DFT results

formula	space group	theory	remark	mixing energy relative to Mg$_3$NiO$_4$ and Zn$_3$NiO$_4$ in the Cmmm structure [meV per atom]
Mg2ZnNiO4	Cmmm	RPA@r2SCAN	not the ground state	2.487